{"formula": "tetragonal V3MoC4", "sg": "P4/mmm, No. 123", "xc": "MACE-MPA-0 (machine-learned potential)", "lowest Γ-point phonon frequency excluding acoustic modes (imaginary reported as negative) [cm⁻¹]": 121.7}